First-principles data

Within B3LYP-D4/C-PCM with 12 explicit outer waters, aqueous [Zn(OH)4]²⁻ (tetrahedral, singlet) is found to have a mean bond length from Zn to hydroxide of 1.990 Å, a mean number of hydrogen bonds donated to the outer waters of 3 and a mean number of hydrogen bonds accepted from the outer waters of 8.